tetragonal Sr₂ZrO₂Se₂ (I4/mmm, no. 139), constrained to the Sr₂ZrO₂S₂ lattice
functional: CAM-B3LYP
calculated E_g: 5.44 eV